Computed values

r²SCAN+rVV10 run on bare silicon (100) surface with p(2×2) buckled dimers, reaction SiH(NMe2)3 → SiH(NMe2)2* + NMe2* (dissociative adsorption), simulation cell of area 1.18 nm² (remark: not checked against measurements) finished: energy change on reactant adsorption (adsorbed minus separated) = -2.18 eV, ΔE_rxn relative to the separated reactants, best site found = -3.18 eV
RPBE//r²SCAN+rVV10 run on β-Si3N4 (0001) surface with NH2 and NH densities of 6.0 and 6.0 nm⁻², respectively, reaction N-H* + Ni(acac)2 → N-Ni(acac)* + Hacac (first ligand exchange), surface supercell of 1.50 nm² (remark: not checked against measurements) finished: energy of adsorption before reaction, with negative values for bound states = 0.78 eV, energy of reaction between isolated reactants and isolated products = 1.73 eV, energy of the separated products relative to the separated reactants, at the best site found = 1.23 eV, reaction energy ΔE, separated reactants → adsorbed products (before desorption) = 1.95 eV, ΔE_des of the gaseous product = -0.21 eV